{"formula": "tetragonal In₄Co₂Fe", "sg": "I4/mmm", "xc": "MACE-MPA-0 (machine-learned potential)", "cell volume per atom [Å3/atom]": 17.5}
{"formula": "hexagonal Ti₃Ta₂CN₄", "sg": "P6̄m2", "xc": "PBEsol", "D(E) averaged from about 0.2 eV below to about 0.2 eV above EF [states/eV per atom]": 0.642, "spin polarization P close to the Fermi level [%]": 11.73, "arithmetic mean of the Voigt and Reuss shear moduli [GPa]": 178.7, "isotropic Young's modulus in the Voigt–Reuss–Hill (VRH) scheme [GPa]": 446.0, "elastic stiffness c11 [GPa]": 557.9, "elastic stiffness c12 [GPa]": 175.4}
{"formula": "B2 RuAl", "sg": "Pm-3m", "case": "-1% biaxial strain in the (110) plane", "xc": "r²SCAN", "D(E) averaged from about 0.2 eV below to about 0.2 eV above EF [states/eV per atom]": 0.745, "⟨vF⟩ [10⁵ m/s]": 5.880, "Drude plasma energy ħω_p averaged over directions [eV]": 8.062, "direction-averaged ρλ [10⁻¹⁶ Ω m²]": 5.570, "E_strained − E_unstrained [meV/atom]": 3.609, "half-trace of the in-plane stress tensor (compression negative) [GPa]": -4.503}
{"formula": "orthorhombic SnZnPb₂S₄", "sg": "Pmm2", "case": "on the lattice of Pb2CdSnS4", "xc": "HISS", "calculated lowest direct bandgap [eV]": 0.347}